Calculated properties

Task: estimate the DFT (r2SCAN) result for tetragonal Al4InAs4Sb in I-4m2, tetragonal (in the unit cell of GaAl4As4Sb).
Answer: total (electronic + ionic) dielectric constant 11.0

Task: estimate the DFT (PBEsol) result for orthorhombic Mg5SSe4 in Immm, orthorhombic.
Answer: total (electronic + ionic) dielectric constant 17.4

Q: What does DFT (PBEsol) give for MgZn2SeTe2 in Imm2 (+2.25% shear strain between [100] and [010])?
A: The total (electronic + ionic) dielectric constant is 10.0.

Q: What does DFT (PBEsol) give for monoclinic Cd2CaCs2S4 in C2/m, monoclinic (-1.2% strain applied along the [100] axis)?
A: The total (electronic + ionic) dielectric constant is 11.2.